compound, symmetry, case, functional, result
MgAgAlSe3, Cm, "-3% uniaxial strain along [010], other dimensions held", PBEsol, mean electron effective mass 0.14 electron masses
NiGeF4, "C2/c, monoclinic", -, PET-OMat-S (machine-learned potential), volume 13.0 Å³ per atom
M'-type LuTaO4, -, -1% biaxial strain in the (100) plane, BEEF-vdW, mean electron effective mass 2.04 electron masses
Ni2CuAl4, "C2/m, monoclinic", -, PET-OMat-S (machine-learned potential), shear modulus (Hill average) 45.94 GPa; Young's modulus (Hill average) 121.5 GPa; Poisson's ratio (Hill average) 0.323; longitudinal speed of sound in a polycrystal 5.929 km/s; transverse speed of sound in a polycrystal 3.033 km/s; elastic Debye temperature 422.6 K
FeSbSe, P21/c, -1.2% biaxial strain in the (001) plane, PBEsol, calculated smallest direct gap 0.627 eV
Nb2MoO8, "Cmm2, orthorhombic", -1.2% uniaxial strain along [010], r2SCAN, "energy relative to the unstrained cell 1.977 meV/atom; uniaxial stress, positive in tension -3.600 GPa"
PbGeSi, P-3m1, -, HSE06, density of states within about 0.2 eV of the Fermi level 0.364 states/eV per atom
Na2TiWN4, "I-4, tetragonal", -, r2SCAN+SOC, formation energy -0.95 eV per atom